First-principles data

DLPNO-CCSD(T)/CBS//B3LYP-D4 plus ωB97M-V/SMD solvation with no outer waters predicts that the formation of [Hf(C2H3O2)(OH)3(H2O)2] and H2O from [Hf(OH)4(H2O)2] and C2H4O2 in aqueous solution (ligand, in any protonation state: acetate) (remark: not checked against measurements, and ωB97M-V/SMD's mean absolute error on binding constants is 8.1 log units) has a log Keq at 25 °C of 5.0.

DFT-HSE06 gives Al on Si's site next to interstitial C in 4H-SiC (space group P63mc) (4H polytype, charge 0, spin 1/2, on the quasi-cubic site of Si, about Cs symmetry, nucleus: Si with 4 C at 1.85 to 1.90 Å, 4.54 Å from the atom with the most spin, mean of 2 alike) (remark: rough, as it's sensitive to the k-mesh; the isotropic part lacks core polarization) a ²⁹Si principal hyperfine coupling constant (smallest in magnitude) of -11.4 MHz, a median-magnitude eigenvalue of A(²⁹Si) of -11.5 MHz and a silicon-29 hyperfine interaction along the principal axis of strongest coupling of -14.1 MHz.